According to DFT (PBEsol), a (110)-oriented surface of Mo3 W5 (P4/mmm) (d_slab = 11.1 Å) (remark: doubtful) has a density of electronic states g(E) within roughly 0.2 eV on either side of the Fermi level of 0.784 states/eV per atom.

According to MVS, the (10-10) surface of LaIrSb (P-62m) (19.4 Å film) has a density of electronic states g(E) within roughly 0.2 eV on either side of the Fermi level of 0.401 states/eV per atom.

According to DFT-LDA, a (100)-oriented surface of Ca1 Ir1 Sn3 (I4mm) (d_slab = 9.5 Å) has a density of electronic states g(E) within roughly 0.2 eV on either side of the Fermi level of 0.513 states/eV per atom.

According to HSEsol, the (11-20) surface of BaGa (P63/mmc) (11.2 Å film) has a density of electronic states g(E) within roughly 0.2 eV on either side of the Fermi level of 0.828 states/eV per atom.